Calculated properties

[MACE-MPA-0 (machine-learned potential)] Nb (Fm-3m) (remark: doubtful: the cell is unstable against strain in DFT): elastic constant C11 = 73.89 GPa, elastic constant C12 = 251.0 GPa, elastic constant C44 = -61.98 GPa